Calculated properties

| crystal | space group | method | mean distance from the Hf site to its 4 nearest neighbours [Å] |
|---|---|---|---|
| HfSi5N8 | No. 6 | LDA | 1.962 |